Crystal & Space group & Case & Functional & Remark & Result \\
\hline
Al(C$_{2}$H$_{5}$)(CH$_{3}$)* splitting into Al(CH$_{3}$)* and C$_{2}$H$_{5}$* on the (110) facet of D0₂₃-ZrAl$_{3}$, Al-terminated & - & - & harmonic transition-state theory on RPBE//rev-vdW-DF2 & - & log₁₀ of the forward rate constant k$_{f}$ (s⁻¹) at 200 °C 12.1; log₁₀ of the forward rate constant k$_{f}$ (s⁻¹) at 300 °C 12.1; log₁₀ of the forward rate constant k$_{f}$ (s⁻¹) at 400 °C 12.1; log10 k$_{b}$ (s⁻¹ per site, unit coverages) at 300 °C 9.4 \\
gas-phase ligand exchange Ni(Me-amd)2 + SiH2Cl2 → Ni(Me-amd)Cl + SiH2ClN(C(CH3)(NCH3))(CH3) & - & Me-amd: N,N'-dimethylacetamidinate & ωB97M-V//ωB97X-D3(BJ) & not checked against measurements & ΔH$_{TS}$ (T = 298 K, triplet, step 2/2, rel. to separated reactants) -18.9 kJ mol⁻¹ \\
NbAl$_{3}$ & I4/mmm, no. 139 & interstitial B diffusion, slowest diffusion direction, almost isotropic & PBEsol + harmonic transition-state theory on rescaled r²SCAN geometries and vibrations & not checked against measurements & log₁₀ D (D in m²/s) at 100 °C -36.7; log₁₀ D (D in m²/s) at 400 °C -22.5; log₁₀ D (D in m²/s) at 800 °C -16.0; Arrhenius activation energy E$_{a}$ of diffusion at 400 °C 2.36 eV; log10 D$_{0}$ (D$_{0}$ in m²/s, T = 400 °C) -4.9 \\
(101) surface of α-cristobalite SiO$_{2}$ with 4.9 Q³ silanols/nm² & - & band of the bend of CH bonded to two C and Ru (mixed with the C-C stretch of CH bonded to two C and Ru; the highest in wavenumber of 5 such; 2 modes per cell) at the reacting site before the step O-Ru(C5H5)* + HCOOH → O-Ru(O2CH)* + CpH (earlier: RuCp2 binds at O-H and loses Cp as CpH), simulation cell of 1.6 nm² & r²SCAN+rVV10 & - & weight of the assigned motion in the band 56 % \\
a-InGaZnO$_{4}$ surface with an areal OH density of 6.9 × 10¹⁴ cm⁻² & - & reaction O-H* + ZrCl4 → O-ZrCl3* + HCl (first ligand exchange), simulation cell of area 1.16 nm² & transition-state theory on RPBE//r²SCAN+rVV10 & r2SCAN+rVV10 missed its lab check on barriers; a higher saddle may lie on the way; one patch of a glass that a learned potential made; other bonds change too & log10 of the rate constant (s⁻¹) for reaction from the adsorbed state at 100 °C 2.0; log10 of the rate constant (s⁻¹) for reaction from the adsorbed state at 200 °C 4.4; log10 of the rate constant (s⁻¹) for reaction from the adsorbed state at 300 °C 5.9; log10 of the rate constant (s⁻¹) for reaction from the adsorbed state at 400 °C 7.0 \\
one As atom filling a single Zr vacancy 4.3 Å beneath the Si-terminated (021) facet of ZrSi$_{2}$ & - & in the c < a < b setting & RPBE on rescaled rev-vdW-DF2 geometries & the same calculation in rev-vdW-DF2 missed its lab check on pure metals & substitutional incorporation energy (As source: gaseous AsH$_{3}$ minus 3/2 H$_{2}$, Zr sink: crystalline Zr) 4.02 eV \\
TiSi$_{2}$ & Fddd, no. 70 & unsupported (010) film with a thickness of 1.24 nm, made, a < b < c, 18 atomic layers thick, both surfaces Si-terminated and cut 0.72 Å above the next Ti layer, ordered O adlayer of 4.9 atoms/nm² on the top surface, transport along [100] at 300 K & r2SCAN & not checked against measurements & ballistic conductance per unit width at E − E$_{F}$ = -0.2 eV 8.55 G₀/nm; ballistic conductance per unit width at E − E$_{F}$ = -0.1 eV 8.78 G₀/nm; ballistic conductance per unit width at E − E$_{F}$ = +0.1 eV 7.86 G₀/nm; ballistic conductance per unit width at E − E$_{F}$ = +0.2 eV 7.08 G₀/nm \\
bare β-Ga2O3(010) & - & C atom (bonded to O and 2 C, and to O of the surface) of intact adsorbed acetylacetone (enol), coverage 0.73 per nm² & r²SCAN ΔSCF on r²SCAN+rVV10 geometries & not checked against measurements; the surface is metastable, as it has a lower form; at best metastable, as a reacted form is lower; a bond of the surface opens & C 1s CLS (ref. C in gas-phase acacH, bonded to O and 2 C, heavy-neighbour distances 1.31, 1.38 and 1.49 Å) 0.32 eV; initial-state part of the C 1s shift (relative to C bonded to O and 2 C in gaseous Hacac, 1.31, 1.38 and 1.49 Å from its heavy neighbours) 1.34 eV; final-state (screening) part of the C 1s shift (relative to C bonded to O and 2 C in gaseous Hacac, 1.31, 1.38 and 1.49 Å from its heavy neighbours) -1.02 eV \\
C on Si's site near the interface of SiO2 on the polar faces of 4H-SiC (model 3) & - & 5.1 Å into the amorphous SiO2 from interface 1, the Si face, (0001), of 4H-SiC against SiO2, at a site bonded to 4 O & HISS & one site in one model; shallow levels aren't counted & q(E$_{F}$ = E$_{VBM}$), 4H-SiC 0.00 e; stable charge state for E$_{F}$ at the 4H-SiC conduction band minimum -1 e \\
shorted metal-insulator-metal capacitor with NiAl(110) electrodes and a wurtzite AlN(0001) dielectric & - & 8 cation planes thick, CsCl-type NiAl strained to fit the film, abrupt single-domain model, polarized from bottom to top, with one N moved from the film's outermost layer into the electrode at the top interface, one per 42 Å², neutral cell, planes counted from the interface that the polarization points away from & r²SCAN+rVV10 & not checked against measurements; the electrode is strained by up to 6.0% & energy shift of the bands in cation layer 7 upon defect formation (E$_{F}$ set to zero) -0.46 eV; energy shift of the bands in cation layer 8 upon defect formation (E$_{F}$ set to zero) -0.40 eV \\
4H-SiC & - & S on the C site adjacent to antisite C on the Si sublattice, lowest-energy structure taken separately for each charge & HSE06 & not checked against measurements & relaxation volume in charge state 0 1.4 Å^3; strain derivative of the formation energy in charge state 0 under tensile biaxial strain in the (001) plane -100 meV/%; lowest slope of formation energy vs. tensile strain among defect orientations, uniaxial stress along [100], charge 0 -89 meV/%; strain derivative of the defect formation energy for uniaxial stress along [100] (tensile strain positive), charge state 0, maximum over defect orientations 59 meV/% \\
hydroxylated monoclinic HfO2(001), with 7.6 bridging OH per nm² & - & reaction O-H* + Ta(NtBu)(NEt2)3 → O-Ta(NtBu)(NEt2)2* + HNEt2 (first ligand exchange), 1.06 nm² cell & r²SCAN+rVV10 & crowded by its periodic images & zero-point energy correction to the activation energy from the adsorbed state -0.05 eV; ZPE correction to the apparent activation barrier, measured from the separated reactants -0.06 eV \\
Co-doped layered hexagonal ZnO (8.33% of cation sites, layers held flat) & - & σ = 0, single SQS configuration, Zn$_{44}$Co$_{4}$O$_{48}$ & r²SCAN+rVV10 & not checked against measurements; a structure has almost no gap, so the k-mesh may be too coarse & ΔE vs. wurtzite (B4) 108.3 meV per formula unit \\
single C atom adsorbed on Ir(100) & - & - & transition-state theory on PBEsol with r²SCAN+rVV10's prefactor & the same calculation in r2SCAN+rVV10 missed its lab check on barriers & rate constant k$_{hop}$(25 °C) per path, easiest direction 7.5e-08 s⁻¹; rate constant k$_{hop}$(100 °C) per path, easiest direction 0.00078 s⁻¹; rate constant k$_{hop}$(250 °C) per path, easiest direction 29 s⁻¹; rate constant k$_{hop}$(400 °C) per path, easiest direction 9900 s⁻¹ \\
3C-SiC (F-43m) with Tl on 6.25% of the Si sites (3.0×10²¹ cm⁻³) & - & periodic array of neutral dopants, at the undoped r2SCAN lattice, no spin-orbit coupling & r2SCAN & not checked against measurements; its carriers are neither clearly free nor bound; the valence band edge is ill-defined & doping-induced shift of the lowest VBM-derived level -0.594 eV; VBM spectral weight (lowest split component) 33 %; doping-induced shift of the second-lowest VBM-derived level 0.310 eV; weight of the second-lowest split VBM level in the spectral function 56 % \\
2H-MoSe$_{2}$ & - & Au on the Mo site & DD-RSH-CAM & spin-orbit coupling matters here, and is left out; less sure for a partly filled d or f shell & trap level E$_{t}$ − E$_{v}$ (+1/0) 0.24 eV; trap depth E$_{c}$ − E$_{t}$ (+1/0) 1.15 eV; trap level E$_{t}$ − E$_{v}$ (0/−1) 0.59 eV; trap depth E$_{c}$ − E$_{t}$ (0/−1) 0.79 eV \\